β-silicon nitride (P63/m), germanium replacing nitrogen, on the N site with 3 Si neighbours at a mean 1.74 Å, net spin 1 μB at charge 0 and 0 μB at charge -1, in a metastable form at charge 0
functional: HISS + one-dimensional multiphonon theory with HSE06 coupling
remark: one charge is never the lowest (negative U); it has rearranged away from the named sites; one vibration describes it poorly; from an extrapolated curve; other routes probably dominate; such values missed their lab check badly, and real capture can be far faster
direct multiphonon capture cross-section at 300 K (hole capture at charge -1): 2.1e-22 cm²